Computed values

A Pb_Ga center in TlGaSSe in P-6m2 (12.5% Pb substitution) was studied in rVV10, where its unit-cell parameter a equals 3.995 Å, its lattice parameter c equals 16.16 Å, its mean dopant–neighbour distance over the 4 closest atoms equals 2.998 Å and its volume change per atom equals 2.818 %.

Within DFT (PBE), the (100) ordered Ta0.5Nb0.5Sb surface in Imm2 (slab thickness = 7.3 Å) is found to have a workfunction of 4.41 eV.

Within vdW-DF-cx, the (10-10) surface of hcp Ni in P63/mmc (6.4 Å film) (remark: doubtful: it includes the strain energy of another functional's geometry) is found to have a surface energy γ of 2.83 J m⁻². Experimentally, Ni (Fm-3m) has a mean surface energy of 1.86 J/m².

the (111) cuprite copper(I) oxide surface (slab thickness = 9.8 Å) was studied in DFT (PBE) (remark: doubtful: it includes the strain energy of another functional's geometry), where its surface energy γ equals 0.71 J m⁻².